amorphous In2O3, In atom (with a share of the trapped electrons; neighbours O at 2.07, 2.13, 2.14 and 2.40 Å; nearest metal In at 2.85 Å; 2.9 Å from the defect) at interstitial H (charge -1; as a hydroxyl; nearest metals In at 2.7 Å, In at 2.8 Å, In at 2.9 Å, In at 3.0 Å and In at 3.1 Å) / LAK on r²SCAN geometries (remark: such values missed their lab check, which had only other elements; a learned potential made the glass; it may ionize in a larger cell; metals trap two of the electrons, and in HSE06 such forms are almost never as stable as charge +1) / nuclear quadrupole interaction constant C_Q(¹¹⁵In): 343 MHz / quadrupolar asymmetry parameter η<sub>Q</sub>: 0.29
a-InGaZnO<sub>4</sub> cooled at a rate of 3 × 10¹² K/s, In atom (bonded to 5 O; to 6 O without the defect; 1.89 Å from the defect) at an O vacancy (charge 0; the missing O was bonded to 2 In and 1 Zn; nearest metals Zn at 1.6 Å, In at 1.9 Å, In at 1.9 Å, Ga at 3.3 Å and Zn at 3.6 Å) / r²SCAN (remark: such values missed their lab check, which had only other elements; a learned potential made the glass) / nuclear quadrupole interaction constant C_Q(¹¹⁵In): 137 MHz / quadrupolar asymmetry parameter η<sub>Q</sub>: 0.72
amorphous In-Ga-Zn-O (In:Ga:Zn = 1:3:2), In atom (bonded to 6 O; 3.53 Å from the defect) at interstitial H (charge +1; as a hydroxyl; nearest metals Ga at 2.5 Å, Ga at 2.6 Å, In at 2.9 Å, In at 3.3 Å and Zn at 3.5 Å) / HSE06 on r²SCAN geometries (remark: such values missed their lab check, which had only other elements; a learned potential made the glass) / nuclear quadrupole interaction constant C_Q(¹¹⁵In): 244 MHz
amorphous In-Ga-Zn-O (In:Ga:Zn = 4:1:1), In atom (bonded to 5 O at 2.05 to 2.23 Å), quenched sample no. 3, free of defects / r²SCAN with semicore states (remark: such values missed their lab check, which had only other elements; a learned potential made the glass; the sign means little, as η is near 1) / nuclear quadrupole interaction constant C_Q(¹¹⁵In): 234 MHz